decomposition of adsorbed CNH2 to adsorbed NH2 and adsorbed atomic carbon on Ni/Si-terminated NiSi(111)
functional: rev-vdW-DF2
remark: not checked against measurements; the surface itself rearranges
reaction energy at infinite separation of the adsorbed species: -0.41 eV

free-standing HfO2 slab (parent phase: polar orthorhombic Pca21, orientation: (111), cation layers: 3), polar axis ∥ c, double-sided H2O adsorption at 4 per 45 Å² per face
functional: r²SCAN on r²SCAN+rVV10 geometries
remark: not checked against measurements; some molecules are loosely bound and turn easily; sensitive to the arrangement of H
vacuum-level shift on going from the negatively to the positively polarised face: -2.46 eV

Mn-doped polar orthorhombic HfO2 (Pca2₁) with Mn on 3.12% of cation sites and charge-compensating vacancies on 1.56% of O sites, stress-free, single Hf31MnO63 special quasirandom structure, collective polarization reversal through the Pbcm intermediate with oxygen crossing the cation planes
functional: r²SCAN+rVV10
saddle-point volume per cation site: 32.40 Å³
calculated band gap (at the transition state): 2.24 eV

elemental silicon-I, B–vacancy pair (B_Si–Vac_Si), net spin moment: 0 μB for charge +1, 1 μB for charge 0
functional: r2SCAN
generalised configuration coordinate offset ΔQ between the +1 and 0 charge states: 3.04 amu^½ Å
maximum atomic displacement between charge states +1 and 0: 0.30 Å

CCHC(ads) → CHC(ads) + C(ads) on Ir(111)
functional: RPBE//rev-vdW-DF2
intrinsic activation energy of the surface step, from the adsorbed reactant: 1.25 eV

the gas-phase ion-pair formation e⁻ + RhOCl2 → RhCl2⁺ + O⁻ + e⁻
functional: CCSD(T)//ωB97X-D3(BJ)
remark: not checked against measurements; some of this molecule's thresholds have a large triples correction; a ground state's spin is unsure
minimum energy thermochemically required for the reaction at 0 K: 12.39 eV

disilicon dinitride oxide (Si2N2O) (Cmc21), C-for-N substitution (C_N), defect charge 0, C1 point symmetry
functional: HSE06 at r²SCAN's lattice
⟨d(C–Si)⟩ over 3 Si neighbors of the defect C: 1.806 Å

gaseous TiCl3(OiPr), name: trichloro(isopropoxo)titanium
functional: ωB97M-V without VV10//ωB97X-D3(BJ)
remark: not checked against measurements
α_iso (static, electronic): 18.2 Å³

InGaZnO4 in the amorphous phase, In atom (bonded to 6 O; 3.33 Å from the defect) at interstitial H (charge +1; as a hydroxyl; nearest metals In at 2.6 Å, In at 2.6 Å, In at 2.8 Å, Ga at 3.3 Å and In at 3.3 Å)
functional: LAK on r²SCAN geometries
remark: such values missed their lab check, which had only other elements; a learned potential made the glass
¹¹⁵In nuclear quadrupole coupling constant (C_Q): -205 MHz

one Sb atom on free-standing pristine monolayer InSe
functional: HSE06+rVV10 on r²SCAN+rVV10 geometries
remark: the same calculation in r2SCAN+rVV10 missed its lab check
binding energy at the global-minimum site with respect to the free atom, positive if bound: 0.29 eV
relative energy of the permeation transition state (reference: isolated atom): 0.72 eV

an isolated pair of neutral Cs atoms, lowest electronic state found, relative to the separate atoms
functional: scalar-relativistic r²SCAN
remark: not checked against measurements
pair interaction energy at an interatomic distance of 1.4 Å: 97.73 eV
pair interaction energy at an interatomic distance of 1.5 Å: 72.39 eV
pair interaction energy at an interatomic distance of 1.6 Å: 54.12 eV
pair interaction energy at an interatomic distance of 1.8 Å: 29.83 eV
pair interaction energy at an interatomic distance of 2 Å: 16.41 eV
pair interaction energy at an interatomic distance of 2.2 Å: 9.126 eV

TiF4 + (CH3)3CNH2 → Ti((CH3)3CNH)F3 + HF (protonolysis, gas phase)
functional: ωB97X-D3(BJ)
ΔS of reaction at 1 bar and 298 K: -11.6 J/(mol K)
zero-point energy difference (products minus reactants): -9.6 kJ mol⁻¹

coherently strained In0.5Al0.5As on In0.5Ga0.5As(001), mean line of the regular As atoms inside the In0.5Al0.5As in a stack
functional: r²SCAN ΔSCF on HSE06 geometries
remark: one small model of the interface; the alloy is an ordered stand-in; includes this model's interface dipole
As 3d ΔBE, solid (vs. In0.5Ga0.5As VBM) minus AsH3 gas (vs. vacuum level): -8.43 eV

oxygen-vacancy–hydrogen complex near the interface of an amorphous Al2O3 film on amorphous InGa3Zn2O8, in the amorphous InGa3Zn2O8, 4.9 Å away from interface 1
functional: TASK
remark: one site in one model; the glass itself may hold the carrier; the passivant doesn't stay bonded at the defect; includes a wider rearrangement of the stack; its depth differs with its charge; the same calculation in HSE06 missed its lab check
(+3/+1) charge transition level above the VBM of amorphous InGa3Zn2O8: 2.00 eV

polar orthorhombic (Pca21) Hf0.5Zr0.5O2 with Y on 6.25% of the cation sites and compensating vacancies on 1.56% of the O sites, clamped to the polar phase's (001) plane at -2% biaxial strain, in its own lowest orientation, one quasi-random Hf15Zr15Y2O63 cell
functional: HSE06 on r²SCAN+rVV10 geometries
remark: not checked against measurements
calculated band gap (counting any defect levels): 4.94 eV

SiCH2CHCH2* on the Ni-terminated δ-Ni2Si(100) surface (axes b < a < c)
functional: RPBE//rev-vdW-DF2
remark: the same calculation in rev-vdW-DF2 missed its lab check
energy of formation from CH4(g), SiH4(g) and H2(g): 2.34 eV